Bi₆IrO₁₂ (R3̄) was studied in Boltzmann equation in r²SCAN (remark: without scattering by spins), where its κ$_{L}$,max/κ$_{L}$,min (r2SCAN, 300 K) equals 1.4, its lattice thermal conductivity along the least conductive direction at 300 K (r2SCAN) equals 1.59 W/m-K and its average lattice thermal conductivity at 300 K from the Boltzmann transport equation with r2SCAN equals 1.81 W/m-K.